DFT results

* Zr2B3 (No. 63): PET-OMAD-S (machine-learned potential) volume 11.3 Å^3/atom